First-principles data

| Crystal | Case | Method | Remark | Reverse barrier [eV] |
|---|---|---|---|---|
| a C dangling bond (backed by three Si) near the interface of Al2O3 on 4H-SiC(0001) | 0.9 Å into the 4H-SiC from interface 2, the C face, (000-1), of 4H-SiC against Al2O3, total charge 0, reaction: C• + H2 → C-H + H | RPBE | one path at one site in one model; the released atom ends up bonded, not free; the products have a lower arrangement; no saddle lies above both ends; the same calculation in HSE06 missed its lab check | 0.33 |